(10$\bar{1}$0) face of AlN whose topmost Al atoms each carry one NH$_2$ and whose topmost N atoms each carry one H, band of the bend of NH bonded to three Al (the 4th highest in wavenumber of 4 such; one mode per cell) at the reacting site after the step N-H* + SiMe3(NMe2) → N-SiMe3* + HNMe2, slab model with a cell area of 0.9 nm²
functional: r²SCAN+rVV10
remark: the product may have lower forms
harmonic vibrational frequency: 896 cm-1
harmonic frequency of the deuterated isotopologue (D replacing H): 723 cm-1

amorphous In-Ga-Zn oxide (In:Ga:Zn = 3:1:1), In atom (bonded to 5 O; 3.19 Å from the defect) at interstitial H (charge -1; as H on metal; nearest metals Ga at 1.6 Å, Ga at 2.1 Å, Ga at 3.1 Å, In at 3.2 Å and In at 3.2 Å)
functional: DFT-r2SCAN
remark: such values missed their lab check, which had only other elements; a learned potential made the glass; usually not the lowest form at this charge
nuclear quadrupole interaction constant C_Q(¹¹⁵In): 311 MHz
electric-field-gradient (EFG) asymmetry η: 0.19

bare Ru(0001), reaction HfCl4 → HfCl3* + Cl* at a full inhibitor layer of benzotriazole (bound by benzotriazole → C6H5N3*; 1.9 per nm²), less one molecule per cell,, 1.57 nm² cell, gas at 10 Pa
functional: transition-state theory on optB88-vdW//r²SCAN+rVV10
remark: not checked against measurements; with estimated vibrations
Arrhenius activation energy of the reaction from the adsorbed state at 250 °C: 0.13 eV
log10[k(250 °C)/s⁻¹] for the adsorbed precursor state reacting: 11.9
common logarithm of the rate coefficient for the reverse process (per second) at 250 °C: 12.3
log10 of the forward turnover frequency in s⁻¹ at 250 °C, neglecting the reverse reaction: 4.1

bare rutile TiO2(110), reaction Ti* + 2 BF3(g) → [2 B in Ti's place, with 2 F adsorbed]* + TiF4(g) at a top Ti atom (originally bonded to 5 O), 1.15 nm² cell
functional: RPBE//r²SCAN+rVV10
remark: not checked against measurements; sensitive to the slab's thickness; the new atom lies far from the old one's site
conversion energy ΔE$_{conv}$: -1.00 eV

amorphous HfO2 with 6.7 OH per nm², reaction O-H* + Hf(MeCp)2Me(OMe) → O-Hf(MeCp)2(OMe)* + CH4 (Hf(MeCp)2Me(OMe) = methoxo(methyl)bis(methylcyclopentadienyl)hafnium) at a full inhibitor layer of butanethiol (bound by BuSH + OH* → C4H9S* + H2O; 3.3 per nm²), less one molecule per cell,, 1.19 nm² cell, gas at 10 Pa
functional: transition-state theory on rev-vdW-DF2//r²SCAN+rVV10
remark: not checked against measurements; one patch of a glass that a learned potential made; with estimated vibrations
log10[k(250 °C)/s⁻¹] for the adsorbed precursor state reacting: 4.0

reaction Rh(acac)(CO)2* + O* → Rh(CH3C(O)CHC(CH2)O)(CO)2* + OH* on Rh(211), acac: acetylacetonate
functional: harmonic transition-state theory on RPBE//rev-vdW-DF2
log10 of the site-normalized forward rate constant in s⁻¹ at unit coverages, 200 °C: -3.3
log10 of the site-normalized forward rate constant in s⁻¹ at unit coverages, 300 °C: -0.6
log10 of the site-normalized forward rate constant in s⁻¹ at unit coverages, 400 °C: 1.3
base-10 logarithm of the per-site reverse rate constant in s⁻¹ at 300 °C and unit coverages: -0.9

a-InGaZnO$_4$ model prepared by cooling at 270 K/ps, O atom (bonded to 2 In and 1 Zn; 2.80 Å from the defect) at an O vacancy (charge +2; the missing O was bonded to 3 In; nearest metals In at 2.3 Å, In at 2.5 Å, In at 2.7 Å, In at 3.2 Å and Ga at 3.5 Å)
functional: DFT-r2SCAN
remark: not checked against measurements; a learned potential made the glass; without the cell's charged background, about 0.2 eV higher per unit of positive charge; with the core hole its sign may differ
initial-state O 1s core-level binding energy shift relative to the O average in the defect-free film: -0.78 eV
O 1s binding energy shift without final-state effects, relative to the same atom in the absence of the defect: -0.11 eV

amorphous InZnO_x (In/Zn = 5/1), H atom (of a hydroxyl; nearest O at 0.974 and 2.25 Å; its O has In at 2.10 Å (which has 5 O), In at 2.23 Å (5 O), In at 2.30 Å (5 O)) at interstitial H (charge -1; as a hydroxyl; nearest metals In at 2.4 Å, In at 2.7 Å, In at 2.7 Å, In at 2.7 Å and In at 2.8 Å)
functional: LAK on r²SCAN geometries
remark: such values missed their lab check, which had only other elements; a learned potential made the glass; it may ionize in a larger cell; metals trap two of the electrons, and in HSE06 such forms are almost never as stable as charge +1
C_Q(²H): 0.269 MHz
electric-field-gradient (EFG) asymmetry η: 0.04

an isolated pair of neutral Li and Ru atoms, lowest electronic state found, classical scattering by the repulsive part of the potential, by centre-of-mass energy
functional: scalar-relativistic PBE0
remark: not checked against measurements
elastic momentum-transfer cross section Q$_m$ at 100 eV: 1.89 Å²
elastic momentum-transfer cross section Q$_m$ at 300 eV: 1.01 Å²
elastic momentum-transfer cross section Q$_m$ at 1000 eV: 0.444 Å²
elastic momentum-transfer cross section Q$_m$ at 3000 eV: 0.173 Å²

antipolar Pbca-ZrO$_2$ with 25% of the host cations replaced by tin, 0 GPa, Zr$_{24}$Sn$_8$O$_{64}$ quasirandom supercell, single configuration
functional: HSE06 on r²SCAN+rVV10 geometries
remark: not checked against measurements
offset of the highest occupied level from that of the polar Pca2_1 phase, aligned at the anions: -0.07 eV
ΔE$_C$ relative to the polar Pca21 phase (aligned at the anions): -0.19 eV

CoSi2 [Fm-3m], fluorite-type structure, in biaxial tension in (110), equal strains in the plane, free along its normal
functional: DFT-PBEsol
average in-plane true stress at 0.8% biaxial strain: 2.40 GPa
average in-plane true stress at 2% biaxial strain: 5.34 GPa
average in-plane true stress at 4% biaxial strain: 8.72 GPa

TaN [#187], vacancy-mediated Ru diffusion, on the Ta sublattice, in a pair with one Ta vacancy
functional: optB86b-vdW on r²SCAN geometries
remark: not checked against measurements; activation energies built on it missed their lab check
activation energy for migration within the (001) plane: 3.72 eV
upper bound on the migration barrier for three-dimensional diffusion: 4.66 eV
energy of the highest solute–vacancy exchange transition state above the lowest-energy solute–vacancy pair: 3.32 eV

beta-Ga$_2$O$_3$ [#12], Sn–vacancy pair moving on the Ga sublattice, path: the lowest for long-range travel along one line, charge -2
functional: DFT-PBEsol
remark: depends on the cell's size; not checked against measurements
lowest principal component of the activation elastic dipole tensor, transition state minus the orientation average of the ground state (positive if the crystal expands): -6.9 eV
ΔP$_2$ (ΔP$_1$ ≤ ΔP$_2$ ≤ ΔP$_3$), principal values of the saddle-point elastic dipole minus the orientation-averaged ground-state dipole, positive = expansive: 2.2 eV
largest eigenvalue of ΔP$_{ij}$ = P$_{ij}$(saddle) − ⟨P$_{ij}$(ground state)⟩ averaged over orientations (positive for lattice expansion): 13.4 eV

amorphous SiO2 with 4.1 OH per nm², full inhibitor layer of butyltrihydroxysilane (bound by Si(nBu)(OH)3 + H* → SiC4H11O2* + H2O), 1.45 nm² cell, 2.8 molecules per nm²
functional: r²SCAN+rVV10
remark: one patch of a glass that a learned potential made; the slab has a lower form
E$_{HOMO}$ − E$_{vac}$ of the slab: -7.01 eV
lowest unoccupied level of the slab relative to vacuum: -1.97 eV

the aqueous cleavage of the Ge-H bond of Ge(SiH3)3-H (a cluster model of SiGe) by F⁻, 3 further explicit waters, etchant at 1 mol/L, direct path with no adduct
functional: ωB97M-V/SMD//B3LYP-D4
remark: this method missed its lab check; a lower path may exist; ωB97M-V's barriers for Ge and SiGe are far above those from measured etch rates
ΔE‡_elec(gas) contribution to ΔG‡ (25 °C): 69.1 kJ mol⁻¹
implicit solvation contribution to the free energy barrier at 25 °C: 61.2 kJ mol⁻¹
vibrational zero-point term in the activation Gibbs energy at T = 25 °C: -6.8 kJ mol⁻¹
thermal enthalpy correction to ΔG‡ (excluding ZPE) at 25 °C: -1.9 kJ mol⁻¹
-TΔS term in the Gibbs free energy barrier at 25 °C: 60.3 kJ mol⁻¹

reaction Mo(CH3NCH2)(N(CH3)2)* → Mo(N(CH3)2)* + CH3NCH2* on Si-terminated Mo3Si(110)
functional: harmonic transition-state theory on optB88-vdW//rev-vdW-DF2
remark: the same calculation in rev-vdW-DF2 missed its lab check on barriers
log10 k$_{fwd}$ (s⁻¹) at 200 °C: 2.1
log10 k$_{fwd}$ (s⁻¹) at 300 °C: 4.2
log10 k$_{fwd}$ (s⁻¹) at 400 °C: 5.7
base-10 logarithm of the per-site reverse rate constant in s⁻¹ at 300 °C and unit coverages: 8.9

S substituting for Cu at the metastable form of the coincidence interface of Al-terminated θ-CuAl2(001) with Ta-terminated WC-type TaN(0001), one solute atom per 1.08 nm², with TaN strained 0.1% and -3.7% to fit a 3:15 surface-cell match at 15° rotation
functional: DFT-PBEsol
remark: the same calculation in r2SCAN missed its lab check; an idealized interface, with no sites tried inside the TaN; the clean interface may be only metastable; a lower, rearranged form isn't counted; the conductor would break within itself first; the fracture surfaces are metastable
change in Griffith work of interfacial separation per solute atom (Rice-Wang, negative if embrittling), solute on the CuAl$_2$ fracture surface: -0.52 eV

fcc Ir(111) roughened by a two-layer-high mound of about one monolayer of its own atoms, 102 Å² surface cell
functional: r²SCAN + Boltzmann transport
remark: this method missed its lab check
1 - p (0 for a specular surface): 0.904
dρ/d(1/t) per surface in the thick-film limit: 5.30 μΩ cm nm

breakup of the free negative ion RuOCl$_4$⁻ into RuOCl$_3$ and Cl⁻ fragments
functional: ωB97M-V//ωB97X-D3(BJ)
remark: not checked against measurements
dissociation energy D_0: 2.52 eV

an isolated pair of neutral Ne and Pb atoms, lowest electronic state found, the interaction energy over the bare nuclei's repulsion
functional: scalar-relativistic r²SCAN
remark: not checked against measurements; lacks spin-orbit coupling, which matters here
screening function at r = 1.5 Å: 0.00153
screening function at r = 1.6 Å: 0.00107
screening function at r = 1.8 Å: 0.000516
screening function at r = 2 Å: 0.000243
screening function at r = 2.2 Å: 0.000108
screening function at r = 2.4 Å: 4.19e-05

tetragonal (P42/nmc) ZrO2 with Sb on 6.25% of the cation sites and compensating vacancies on 1.56% of the O sites, stress-free, one quasi-random Zr30Sb2O63 cell
functional: r²SCAN+rVV10
remark: this method missed its lab check; the tetragonal cell is distorted, and is tetragonal only on average
mean static k value at fixed strain: 38.8
smallest principal component of the clamped static dielectric tensor: 23.1
intermediate principal static κ at fixed strain: 44.5
ε$_{max}$^S (static, largest principal value): 48.7

polar orthorhombic (Pca21) ZrO2 with Ce on 6.25% of the cation sites, clamped to the polar phase's (111) plane at -3% biaxial strain, in its own lowest orientation, one quasi-random Zr30Ce2O64 cell
functional: DFT-r2SCAN
remark: not checked against measurements
shortest pseudocubic lattice parameter: 5.062 Å
intermediate pseudocubic lattice parameter: 5.085 Å
pseudocubic long-axis length: 5.230 Å

(212) twin grain boundary of β-Sn
functional: DFT-r2SCAN
remark: r2SCAN puts another bulk phase lower; may depend on the cell's size; the boundary is a wide layer
shortest Sn-Sn distance: 2.95 Å

Y-doped wurtzite AlN with Y on 33.3% of cation sites, (0001) film, ε$_{xx}$ = ε$_{yy}$ = 0%, single SQS cell (Al$_{32}$Y$_{16}$N$_{48}$), single ferroelectric domain
functional: DFT-PBEsol
remark: not checked against measurements
piezoelectric coefficient e$_{33}$: 2.23 C/m²
piezoelectric coefficient e$_{31}$: -0.82 C/m²
piezoelectric coefficient e$_{15}$: -0.42 C/m²
effective e$_{31}$ of a clamped film: -2.11 C/m²